r2SCAN run on Ti5Si3 (P63/mcm), Mn5Si3-type structure, in tension along [0001], other stresses relaxed (remark: run without spin, though a magnetic state lies lower at the highest stress; past the first instability in r2SCAN) finished: length of the most stretched Ti–Ti bond at 10% tensile strain = 2.811 Å, length of the most stretched Ti–Ti bond at 12.5% tensile strain = 2.875 Å, length of the most stretched Ti–Ti bond at 15% tensile strain = 2.939 Å, length of the most stretched Ti–Ti bond at 17.5% tensile strain = 3.002 Å, length of the most stretched Ti–Ti bond at 20% tensile strain = 3.066 Å, length of the most stretched Ti–Ti bond at 22.5% tensile strain = 3.130 Å